Calculated properties

substitutional Y on the Ru site in amorphous Ru50Ta50, sample mean, one value per site; RPBE on r2SCAN geometries (remark: not checked against measurements; a learned potential made the glass; only 1 site gave a value; sites were chosen for an easy hop of the host's atom); binding energy to a neighbouring Ru vacancy (positive if they attract): 0.68 eV
substitutional V on the Ru site in amorphous Ru70Ta30, sample mean, one value per site; PBEsol on r2SCAN geometries (remark: not checked against measurements; a learned potential made the glass; sites were chosen for an easy hop of the host's atom); binding energy to a neighbouring Ru vacancy (positive if they attract): 0.10 eV; barrier to hop into a neighbouring Ru vacancy: 0.24 eV